- gaseous RuH2(CO), name: carbonyldihydridoruthenium: G0W0@ωB97X-D3(BJ)//ωB97X-D3(BJ) (remark: not checked against measurements) vertical ionization energy from occupied level 1 (counted from the HOMO, degenerate levels as one) 8.5 eV, vertical ionization energy from occupied level 2 (counted from the HOMO, degenerate levels as one) 9.2 eV, vertical ionization energy from occupied level 3 (counted from the HOMO, degenerate levels as one) 11.3 eV, vertical ionization energy from occupied level 4 (counted from the HOMO, degenerate levels as one) 11.6 eV, vertical ionization energy from occupied level 5 (counted from the HOMO, degenerate levels as one) 15.1 eV, vertical ionization energy from occupied level 6 (counted from the HOMO, degenerate levels as one) 18.3 eV
- reaction CH2C(CH2)NC* → CH2CCH2* + CN* on Ni-terminated δ-Ni2Si(100) (axes b < a < c) precovered with 7.6 Si per nm², surface cell area 1.05 nm²: RPBE//rev-vdW-DF2 (remark: not checked against measurements) surface reaction energy ΔE, each adsorbate in its own cell 0.18 eV
- the reaction Cu(cyclo[CCHCHCHCH])(P(CH3)3)* → Cu(P(CH3)3)* + cyclo[CCHCHCHCH]* on Al/Cu-terminated η2-CuAl(001) (axes b < c < a): r2SCAN+rVV10//rev-vdW-DF2 (remark: the same calculation in rev-vdW-DF2 missed its lab check) activation energy from the adsorbed reactant 0.72 eV
- tin-doped ZrO2, antipolar orthorhombic phase (Pbca), dopant concentration 6.25% of cation sites, Zr30Sn2O64 SQS supercell, one configuration, matched to the polar phase's (001) plane at -2% biaxial strain, own lowest-energy orientation: GGA-PBEsol (remark: not checked against measurements) energy difference from the polar Pca2_1 film, E − E_film(Pca2_1) -35.3 meV per formula unit
- silylated SiO2 (α-cristobalite, (101) face) with 2.4 –OSi(CH₃)₃ and 2.4 residual OH per nm², N atom (in a molecule with no bond to the surface; bonded to 2 H and C; accepting an H bond from O) of intact adsorbed BuNH2, areal coverage of 0.61 per square nanometer: HSE06 ΔSCF on r2SCAN+rVV10 geometries (remark: not checked against measurements; one of several forms of this termination) core-level N 1s binding-energy shift (relative to N bonded to 2 H and C in gaseous BuNH2) -0.65 eV
- amorphous InGaO_x (In/Ga = 1/5), In atom (bonded to 6 O; 2.93 Å from the defect) at interstitial H (charge +1; as a hydroxyl; nearest metals Ga at 2.3 Å, In at 2.6 Å, Ga at 2.7 Å, In at 2.9 Å and In at 2.9 Å): r²SCAN (remark: such values missed their lab check, which had only other elements; a learned potential made the glass) QCC C_Q for In-115 104 MHz, quadrupole asymmetry parameter η 0.52
- short-circuited V(001)/PbZr0.5Ti0.5O3(001)/V(001) capacitor with a tetragonal P4mm film, 16 cation planes thick, ending in (Zr,Ti)O2 below and PbO above, ordered alloy, bcc V strained to fit the film, single domain: PBEsol on r2SCAN+rVV10 geometries (remark: not checked against measurements; the electrode is strained by up to 5.3%; a band edge is near the Fermi level in r2SCAN+rVV10, so carriers may spill into the film; an interface reacted; carriers spilled into the film in r2SCAN+rVV10, so barriers and fields reflect a pinned band edge, not the interface) difference in average electron barrier height of the two interfaces (polarization up minus down) -0.08 eV
- monoclinic ZrO2 in P21/c, Ge on Zr's site next to interstitial F, charge 0, spin 1/2, about C1 symmetry, nucleus: F with 3 Zr at 2.15 to 2.64 Å and 3 O at 2.40 to 2.46 Å, part of the defect, 2.4 Å from the atom with the most spin: PBEsol on HSE06 geometries (remark: a lower, rearranged state exists) atomic spin population (Voronoi partitioning) 0.001 electrons
- TiN/o-Hf0.5Zr0.5O2/TiN stack in short circuit ((001)-oriented Pca2_1 film, Ti-terminated (111) electrodes), 8 cation planes thick, ordered alloy, rock-salt TiN strained to fit the film, abrupt single-domain model, polarization counted from cubic fluorite, with Zr in place of all the outermost cations at its top interface, polarized away from the top interface: RPBE on r2SCAN+rVV10 geometries (remark: not checked against measurements; the film became distorted at an interface; the reference film became distorted at an interface) n-type Schottky barrier shift at the top interface with respect to the stoichiometric case 0.06 eV
- a-InGaZnO (In:Ga:Zn = 3:2:1), O atom (of those within 4 Å) whose 1s level changes most at an O vacancy (charge 0): r2SCAN with half a core hole (remark: such values missed their lab check; a learned potential made the glass; some sites may ionize in a larger cell; some sites aren't minima in HSE06; some sites include a lasting rearrangement of the glass) onset energy E_onset of the O K absorption edge at 0.25 Mb (average of 32 site values, 1 eV broadening, calibrated against the measured ZnO peak) 531.54 eV, lower end of the range of oxygen K-edge onsets across 32 sites (defined at 0.25 Mb, 1 eV spectral broadening, energy axis calibrated with the measured ZnO peak) 529.92 eV, onset energy E_onset of the O K absorption edge at 0.25 Mb (largest of 32 site values, 1 eV broadening, calibrated against the measured ZnO peak) 532.82 eV, 1σ width of the distribution of O K-edge absorption onset energies over 32 sites 0.67 eV, onset energy of oxygen K-shell absorption (0.25 Mb crossing, 1 eV spectral broadening, calibrated with the measured ZnO peak, average of the 7 atoms with bonds to 2 In and 1 Ga) 531.56 eV, mean O K-edge absorption onset over the 3 sites bonded to 3 In (cross-section threshold 0.25 Mb, 1 eV broadening, calibrated to the measured ZnO peak) 530.75 eV
- hafnium boride (HfB2) in P6/mmm, #191, solute Si atoms, Δμi ≤ 0 and vacancy E_f ≥ 0 as the only bounds on the rich limits, no limits from other compounds: PBEsol on r2SCAN geometries (remark: the same calculation in r2SCAN missed its lab check; may not be converged with the cell's size; this route is in doubt) Q (V_Hf mechanism, equilibrium, Hf-rich, from the most stable site) 14.12 eV, equilibrium activation energy Q for diffusion via Hf vacancies in the B-rich limit, measured from its lowest-energy site 6.03 eV
- exit-channel complex of the gas-phase HfI4 + In(CH3)3 → Hf(CH3)I3 + In(CH3)2I ligand exchange, singlet state: ωB97M-V//ωB97X-D3(BJ) (remark: not checked against measurements) ΔH_298 with respect to the isolated reactants -83.7 kJ/mol
- Al(Me-amd)Cl2 adsorbate on Al-terminated RuAl(100), Me-amd: N,N'-dimethylacetamidinate: detailed balance with unit sticking on r2SCAN+rVV10//rev-vdW-DF2 (remark: the same calculation in rev-vdW-DF2 missed its lab check on binding energies) log10(kd/s⁻¹) for desorption at 300 °C -1.0, log10(kd/s⁻¹) for desorption at 400 °C 2.1
- aqueous cleavage of the Si-Si bond of Si(OH)3-SiH2PH2 (a cluster model of phosphorus-doped silicon) by F⁻, associative pathway, 3 additional explicit waters, etchant concentration 1 mol/L: LC-ωPBE-D3(BJ)/SMD//B3LYP-D4 (remark: this method missed its lab check; the change with temperature is unreliable) log10 of the per-bond transition state theory rate in s⁻¹ at 80 °C in 1 M etchant 1.4
- rutile GeO2 in P42/mnm, #136, complex formed by a Ge monovacancy and Ge-site Sb, charge -2, spin 1/2, about C1 symmetry, nucleus: Ge with 6 O at 1.87 to 1.94 Å, 3.27 Å from the atom with the most spin: HSE06 e²qQ/h of ⁷³Ge 17.8 MHz, η 0.77, atomic spin population (Voronoi partitioning) -0.001 electrons, Np↑ − Np↓ in the atom's PAW sphere -0.001 electrons
- h-BN in P63/mmc, #194, complex formed by B-site Si and N-site O, at the measured lattice, charge +1, spin 1/2, about Cs symmetry, nucleus: B with 2 N at 1.40 to 1.43 Å and 1 O at 1.47 Å, 2.68 Å from the atom with the most spin, mean of 2 alike: HSE06 (remark: in a test radical the isotropic part was over 25% off the all-electron value) a_iso(¹¹B) -1.39 MHz, ¹¹B anisotropic hyperfine constant b (A∥ = a + 2b) 0.83 MHz